PBEsol run on Si: the Si(001) surface with 1 Hf, 1 N and 1 H added, and 1 Si removed, structure 00fe54 finished: energy from the start = -1.50 eV
PBEsol run on HfO2: monoclinic HfO2 with 1 F, 1 La and 1 O added, and 1 Hf removed, in charge state −2, structure 4abe31 finished: energy from the start = 1.13 eV